Simulation summary

## WPO₅ (space group Pnma)
DFT (PBEsol) results
maximum distance from O to its first-shell neighbors: 1.859 Å

## TiO₂-II (space group Pbcn), -0.8% uniaxial strain along [001]
DFT (PBEsol) results
maximum distance from O to its first-shell neighbors: 2.089 Å
strain averaged over the two transverse directions: 0.269 %

## AlInGa2Zn2O8 (space group Pm), -0.5% uniaxial strain along [100]
DFT (PBEsol) results
maximum distance from O to its first-shell neighbors: 2.237 Å
strain averaged over the two transverse directions: 0.185 %

## BaBiO₂Cl (space group Cmcm)
DFT-LDA results
maximum distance from O to its first-shell neighbors: 2.176 Å